At the PBE level, AlBP2 (space group Cm) shows a density of 2.606 g/cc, a mean nearest-neighbor separation of 2.087 angstrom, a lattice constant a of 6.159 angstrom, a lattice constant b of 10.65 angstrom, a c-axis lattice parameter of 5.816 angstrom and a conventional unit-cell parameter β of 90.16 °. According to r2SCAN, HfSnTeSSe2 (space group P1) has a density of 5.024 g/cc, a mean nearest-neighbor separation of 2.497 angstrom, a mean bond length at the S site for 2-fold coordination of 2.409 angstrom and a mean bond length at the Te site for 2-fold coordination of 2.748 angstrom.